First-principles data

1. Rb₂SeF₄Br₂ (#139), neutral bromine monovacancy, 36-site supercell, all Δμ = 0 relative to the elemental phases: HSE06 formation energy E_f 1.20 eV
2. UIrSn intermetallic (#189), neutral iridium-on-uranium antisite, 27-site supercell, all Δμ = 0 relative to the elemental phases: SevenNet-0 (machine-learned potential) formation energy E_f 1.02 eV
3. RbTl3I4 (Cmmm), neutral Rb vacancy, 32-atom cell, from the pure elements: HSE06 (remark: doubtful: it includes the strain energy of another functional's geometry) formation energy E_f 4.15 eV
4. titanium iridium cobalt germanide (TiIrCoGe) (#119), neutral germanium-on-cobalt antisite, 32-site supercell, all Δμ = 0 relative to the elemental phases: r2SCAN formation energy E_f 2.24 eV
5. MnFeAl₂ intermetallic (#63), neutral manganese monovacancy, 32-site supercell, all Δμ = 0 relative to the elemental phases: PBEsol formation energy E_f 0.16 eV
6. Ba2Pd3AuSn4 (P-4m2), neutral Sn vacancy (site 2 of 3), 30-atom cell, from the pure elements: HSE06 (remark: doubtful: it includes the strain energy of another functional's geometry) formation energy E_f 1.75 eV
7. VSb₂Se₄ (#12), neutral antimony monovacancy (site 1 of 2), 28-site supercell, all Δμ = 0 relative to the elemental phases: PET-OMat-S (machine-learned potential) (remark: doubtful: it includes the strain energy of another functional's geometry) formation energy E_f -0.16 eV
8. 2H-tungsten disulfide, neutral tungsten monovacancy, supercell size: 24 atoms, chemical potential limit: W-rich: PET-MAD-S 1.6 (machine-learned potential) (remark: doubtful: it includes the strain energy of another functional's geometry) formation energy E_f 5.53 eV
9. Nb3Mo5 (Im-3m), neutral Mo vacancy (next to 2 Mo and 6 Nb), 32-atom cell, Nb-rich: PET-OMat-S (machine-learned potential) formation energy E_f 2.89 eV
10. BeZn5S3Se3 (Cm), neutral S vacancy (site 2 of 3), 36-atom cell, from the pure elements: r²SCAN+rVV10 (remark: doubtful: it includes the strain energy of another functional's geometry) formation energy E_f 4.22 eV
11. Fr₅PtPoO₂ (#123), neutral oxygen monovacancy, 36-site supercell, all Δμ = 0 relative to the elemental phases: PBEsol formation energy E_f 3.53 eV
12. Sc4AsTe4 (C2/m), neutral Te vacancy (4-fold site), 27-atom cell, from the pure elements: r²SCAN+SOC (remark: doubtful: it includes the strain energy of another functional's geometry) formation energy E_f 3.46 eV
13. Zr₄CuC₂N (#166), neutral zirconium monovacancy (3-fold site), 32-site supercell, all Δμ = 0 relative to the elemental phases: r2SCAN formation energy E_f 4.26 eV
14. palladium copper antimonide (PdCu₄Sb) (#216), neutral nitrogen at an interstitial site, 24-site supercell, all Δμ = 0 relative to the elemental phases: SevenNet-0 (machine-learned potential) formation energy E_f 1.37 eV
15. Mg₅HfAu₆ intermetallic (#2), neutral magnesium monovacancy (site 3 of 3), 24-site supercell, all Δμ = 0 relative to the elemental phases: LDA (remark: doubtful: it includes the strain energy of another functional's geometry) formation energy E_f 2.64 eV
16. Rh₄PtGa₅ intermetallic (#123), neutral carbon at an interstitial site, 40-site supercell, all Δμ = 0 relative to the elemental phases: SevenNet-l3i5 (machine-learned potential) formation energy E_f 2.75 eV